First-principles data

[r2SCAN] Ru3Nb2Ti [P4/mmm], Zr(Ti) defect, 1 out of 4: unit-cell parameter a = 3.091 Å, unit-cell parameter c = 9.755 Å, mean dopant-site bond length (CN = 8) = 2.711 Å, relative variation of the volume per atom = 1.601 %
[HSE06] SrAg2Te2 [P-3m1], (10-11) surface, 7.1 Å film: avg. NN distance rNN = 2.885 Å, distance between the top and bottom atomic planes of the slab = 4.425 Å, minimum interatomic distance = 2.769 Å
[TM] PtLaGe3 [I4mm], (100) facet, 6.7 Å thick layer: density of states within about 0.2 eV of the Fermi energy = 0.523 states/eV per atom
[r2SCAN] InCaCsBr6 [P312], (11-20) facet, 14.4 Å thick layer: surface energy γ = 0.15 J m-2
[PBEsol] Ta4Zr3C7 [P-1]: density of states within about 0.4 eV of the Fermi energy = 0.271 states/eV per atom
[r2SCAN] In3Mg5Sr2 [P-4m2], In(Mg)^{0} defect (site 1 of 4), vs. pure elements, 30 atoms/cell: formation energy = -0.81 eV
[r2SCAN+rVV10] Pb8S6SeTe [P2/m], Bi(Pb) defect (site 3 of 4), 1 out of 16: substitutional energy = 1.22 eV
[r2SCAN+D3(BJ)] Bi2Te3-type diindium tritelluride [R-3m], 2D form, N = 3 layers: energy of cleavage = 0.35 J m-2